{"compound": "aqueous-phase scission of the germanium–oxygen bond in Ge(OH)3-OGe(OH)3 (a molecular model for GeO2) by H3PO4", "system": "3 additional explicit water molecules, 1 M etchant, associative mechanism", "method": "ωB97M-V/SMD//B3LYP-D4", "remark": "this method missed its lab check", "gas-phase electronic contribution to the activation free energy at 25 °C [kJ mol⁻¹]": -162.9, "implicit solvation term in ΔG‡ (25 °C) [kJ mol⁻¹]": 123.8, "ΔZPVE term in ΔG‡ (25 °C) [kJ mol⁻¹]": 7.8, "thermal enthalpy term in the activation free energy at 25 °C [kJ mol⁻¹]": -9.3, "ΔG‡ − ΔH‡ at 25 °C (entropic term, −TΔS‡) [kJ mol⁻¹]": 79.7}